Relaxed structures from a DFT study of CoAl (Pm-3m); in uniaxial strain normal to (110)

They can include metastable forms, forms that only their symmetry keeps from distorting, and reference structures, such as a clean host or a free molecule. Many lattices were held, and may come from another functional.

The crystal (CoAl), relaxed in r2SCAN with its uniaxial tensile strain held at 1.2% and no other strain:
{"group": "Cmmm", "cell": {"a": 3.988, "b": 4.036, "c": 2.82}, "sites": [["Al", "2c", 0, 0.5, 0.5], ["Co", "2a", 0, 0, 0]]}

The crystal (CoAl), relaxed in r2SCAN with its uniaxial tensile strain held at 3% and no other strain:
{"group": "Cmmm", "cell": {"a": 3.988, "b": 4.107, "c": 2.82}, "sites": [["Al", "2c", 0, 0.5, 0.5], ["Co", "2a", 0, 0, 0]]}

The crystal (CoAl), relaxed in r2SCAN with its uniaxial tensile strain held at 6% and no other strain:
{"group": "Cmmm", "cell": {"a": 3.988, "b": 4.227, "c": 2.82}, "sites": [["Al", "2c", 0, 0.5, 0.5], ["Co", "2a", 0, 0, 0]]}

The crystal (CoAl), relaxed in r2SCAN with its uniaxial tensile strain held at 9% and no other strain:
{"group": "Cmmm", "cell": {"a": 3.988, "b": 4.347, "c": 2.82}, "sites": [["Al", "2c", 0, 0.5, 0.5], ["Co", "2a", 0, 0, 0]]}

The crystal (CoAl), relaxed in r2SCAN with its uniaxial tensile strain held at 12% and no other strain:
{"group": "Cmmm", "cell": {"a": 3.988, "b": 4.466, "c": 2.82}, "sites": [["Al", "2c", 0, 0.5, 0.5], ["Co", "2a", 0, 0, 0]]}

The crystal (CoAl), relaxed in r2SCAN with its uniaxial tensile strain held at 15% and no other strain:
{"group": "Cmmm", "cell": {"a": 3.988, "b": 4.586, "c": 2.82}, "sites": [["Al", "2c", 0, 0.5, 0.5], ["Co", "2a", 0, 0, 0]]}

The crystal (CoAl), relaxed in r2SCAN with its uniaxial tensile strain held at 18% and no other strain:
{"group": "Cmmm", "cell": {"a": 3.988, "b": 4.706, "c": 2.82}, "sites": [["Al", "2c", 0, 0.5, 0.5], ["Co", "2a", 0, 0, 0]]}

The crystal (CoAl), relaxed in r2SCAN with its uniaxial tensile strain held at 21% and no other strain:
{"group": "Cmmm", "cell": {"a": 3.988, "b": 4.825, "c": 2.82}, "sites": [["Al", "2c", 0, 0.5, 0.5], ["Co", "2a", 0, 0, 0]]}

The crystal (CoAl), relaxed in r2SCAN with its uniaxial tensile strain held at 24% and no other strain:
{"group": "Cmmm", "cell": {"a": 3.988, "b": 4.945, "c": 2.82}, "sites": [["Al", "2c", 0, 0.5, 0.5], ["Co", "2a", 0, 0, 0]]}

The crystal (CoAl), relaxed in r2SCAN with its uniaxial tensile strain held at 27% and no other strain:
{"group": "Cmmm", "cell": {"a": 3.988, "b": 5.064, "c": 2.82}, "sites": [["Al", "2c", 0, 0.5, 0.5], ["Co", "2a", 0, 0, 0]]}

The crystal (CoAl), relaxed in r2SCAN with its uniaxial tensile strain held at 30% and no other strain:
{"group": "Cmmm", "cell": {"a": 3.988, "b": 5.184, "c": 2.82}, "sites": [["Al", "2c", 0, 0.5, 0.5], ["Co", "2a", 0, 0, 0]]}

The crystal (CoAl), relaxed in PBEsol with its uniaxial tensile strain held at 1.2% and no other strain:
{"group": "Cmmm", "cell": {"a": 3.994, "b": 4.042, "c": 2.824}, "sites": [["Al", "2c", 0, 0.5, 0.5], ["Co", "2a", 0, 0, 0]]}

The crystal (CoAl), relaxed in PBEsol with its uniaxial tensile strain held at 3% and no other strain:
{"group": "Cmmm", "cell": {"a": 3.994, "b": 4.114, "c": 2.824}, "sites": [["Al", "2c", 0, 0.5, 0.5], ["Co", "2a", 0, 0, 0]]}

The crystal (CoAl), relaxed in PBEsol with its uniaxial tensile strain held at 6% and no other strain:
{"group": "Cmmm", "cell": {"a": 3.994, "b": 4.233, "c": 2.824}, "sites": [["Al", "2c", 0, 0.5, 0.5], ["Co", "2a", 0, 0, 0]]}

The crystal (CoAl), relaxed in PBEsol with its uniaxial tensile strain held at 9% and no other strain:
{"group": "Cmmm", "cell": {"a": 3.994, "b": 4.353, "c": 2.824}, "sites": [["Al", "2c", 0, 0.5, 0.5], ["Co", "2a", 0, 0, 0]]}

The crystal (CoAl), relaxed in PBEsol with its uniaxial tensile strain held at 12% and no other strain:
{"group": "Cmmm", "cell": {"a": 3.994, "b": 4.473, "c": 2.824}, "sites": [["Al", "2c", 0, 0.5, 0.5], ["Co", "2a", 0, 0, 0]]}

The crystal (CoAl), relaxed in PBEsol with its uniaxial tensile strain held at 15% and no other strain:
{"group": "Cmmm", "cell": {"a": 3.994, "b": 4.593, "c": 2.824}, "sites": [["Al", "2c", 0, 0.5, 0.5], ["Co", "2a", 0, 0, 0]]}

The crystal (CoAl), relaxed in PBEsol with its uniaxial tensile strain held at 18% and no other strain:
{"group": "Cmmm", "cell": {"a": 3.994, "b": 4.713, "c": 2.824}, "sites": [["Al", "2c", 0, 0.5, 0.5], ["Co", "2a", 0, 0, 0]]}

The crystal (CoAl), relaxed in PBEsol with its uniaxial tensile strain held at 21% and no other strain:
{"group": "Cmmm", "cell": {"a": 3.994, "b": 4.833, "c": 2.824}, "sites": [["Al", "2c", 0, 0.5, 0.5], ["Co", "2a", 0, 0, 0]]}

The crystal (CoAl), relaxed in PBEsol with its uniaxial tensile strain held at 24% and no other strain:
{"group": "Cmmm", "cell": {"a": 3.994, "b": 4.952, "c": 2.824}, "sites": [["Al", "2c", 0, 0.5, 0.5], ["Co", "2a", 0, 0, 0]]}

The crystal (CoAl), relaxed in PBEsol with its uniaxial tensile strain held at 27% and no other strain:
{"group": "Cmmm", "cell": {"a": 3.994, "b": 5.072, "c": 2.824}, "sites": [["Al", "2c", 0, 0.5, 0.5], ["Co", "2a", 0, 0, 0]]}

The crystal (CoAl), relaxed in PBEsol with its uniaxial tensile strain held at 30% and no other strain:
{"group": "Cmmm", "cell": {"a": 3.994, "b": 5.192, "c": 2.824}, "sites": [["Al", "2c", 0, 0.5, 0.5], ["Co", "2a", 0, 0, 0]]}

The crystal (CoAl), relaxed in PBEsol with its uniaxial tensile strain held at 33% and no other strain:
{"group": "Cmmm", "cell": {"a": 3.994, "b": 5.312, "c": 2.824}, "sites": [["Al", "2c", 0, 0.5, 0.5], ["Co", "2a", 0, 0, 0]]}

The crystal (CoAl), relaxed in RPBE with its uniaxial tensile strain held at 1.2% and no other strain:
{"group": "Cmmm", "cell": {"a": 4.063, "b": 4.112, "c": 2.873}, "sites": [["Al", "2c", 0, 0.5, 0.5], ["Co", "2a", 0, 0, 0]]}

The crystal (CoAl), relaxed in RPBE with its uniaxial tensile strain held at 3% and no other strain:
{"group": "Cmmm", "cell": {"a": 4.063, "b": 4.185, "c": 2.873}, "sites": [["Al", "2c", 0, 0.5, 0.5], ["Co", "2a", 0, 0, 0]]}

The crystal (CoAl), relaxed in RPBE with its uniaxial tensile strain held at 6% and no other strain:
{"group": "Cmmm", "cell": {"a": 4.063, "b": 4.307, "c": 2.873}, "sites": [["Al", "2c", 0, 0.5, 0.5], ["Co", "2a", 0, 0, 0]]}

The crystal (CoAl), relaxed in RPBE with its uniaxial tensile strain held at 9% and no other strain:
{"group": "Cmmm", "cell": {"a": 4.063, "b": 4.429, "c": 2.873}, "sites": [["Al", "2c", 0, 0.5, 0.5], ["Co", "2a", 0, 0, 0]]}

The crystal (CoAl), relaxed in RPBE with its uniaxial tensile strain held at 12% and no other strain:
{"group": "Cmmm", "cell": {"a": 4.063, "b": 4.551, "c": 2.873}, "sites": [["Al", "2c", 0, 0.5, 0.5], ["Co", "2a", 0, 0, 0]]}

The crystal (CoAl), relaxed in RPBE with its uniaxial tensile strain held at 15% and no other strain:
{"group": "Cmmm", "cell": {"a": 4.063, "b": 4.673, "c": 2.873}, "sites": [["Al", "2c", 0, 0.5, 0.5], ["Co", "2a", 0, 0, 0]]}

The crystal (CoAl), relaxed in RPBE with its uniaxial tensile strain held at 18% and no other strain:
{"group": "Cmmm", "cell": {"a": 4.063, "b": 4.795, "c": 2.873}, "sites": [["Al", "2c", 0, 0.5, 0.5], ["Co", "2a", 0, 0, 0]]}

The crystal (CoAl), relaxed in RPBE with its uniaxial tensile strain held at 21% and no other strain:
{"group": "Cmmm", "cell": {"a": 4.063, "b": 4.917, "c": 2.873}, "sites": [["Al", "2c", 0, 0.5, 0.5], ["Co", "2a", 0, 0, 0]]}

The crystal (CoAl), relaxed in RPBE with its uniaxial tensile strain held at 24% and no other strain:
{"group": "Cmmm", "cell": {"a": 4.063, "b": 5.038, "c": 2.873}, "sites": [["Al", "2c", 0, 0.5, 0.5], ["Co", "2a", 0, 0, 0]]}

The crystal (CoAl), relaxed in RPBE with its uniaxial tensile strain held at 27% and no other strain:
{"group": "Cmmm", "cell": {"a": 4.063, "b": 5.16, "c": 2.873}, "sites": [["Al", "2c", 0, 0.5, 0.5], ["Co", "2a", 0, 0, 0]]}

The crystal (CoAl), relaxed in RPBE with its uniaxial tensile strain held at 30% and no other strain:
{"group": "Cmmm", "cell": {"a": 4.063, "b": 5.282, "c": 2.873}, "sites": [["Al", "2c", 0, 0.5, 0.5], ["Co", "2a", 0, 0, 0]]}
